Calculated properties

rev-vdW-DF2 run on Ir₂CdAl (space group #123) finished: frequency of the lowest Γ-point optical mode (negative values denote imaginary frequencies) = 95.19 cm-1
HSE run on ordered Ga₀.₄Al₀.₆As (space group #8), -0.8% [100] uniaxial strain finished: frequency of the lowest Γ-point optical mode (negative values denote imaginary frequencies) = 75.76 cm-1
PET-MAD-S 1.6 (machine-learned potential) run on KIn₄ (space group #139) finished: frequency of the lowest Γ-point optical mode (negative values denote imaginary frequencies) = 31.52 cm-1
GGA-PBEsol run on PdAgO2 (space group Pmmm) finished: frequency of the lowest Γ-point optical mode (negative values denote imaginary frequencies) = 115.5 cm-1